DFT results

formula; symmetry; system; method; total energy per atom referenced to zero strain [meV atom⁻¹]; mean biaxial stress (tension positive) [GPa]
rhombohedral Cs4ZrSnI12; R-3m; (11-20) in-plane biaxial strain of +2.25%, no out-of-plane cell relaxation; DFT (PBE); 2.139; 0.305